MgHg4SeTe4 (R3m) | GGA-PBEsol | formation energy -0.30 eV per atom
K<sub>3</sub>Ag<sub>3</sub>AsP (R3m) | PET-MAD-S 1.6 (machine-learned potential) | formation energy -0.43 eV per atom
ordered Zn<sub>0.8</sub>Hg<sub>0.2</sub>O (I4/m) | MACE-MPA-0 (machine-learned potential) | formation energy -1.14 eV per atom
SrZn3Ag2 (P6/mmm) | MS2 (remark: doubtful: it includes the strain energy of another functional's geometry) | formation energy -0.19 eV per atom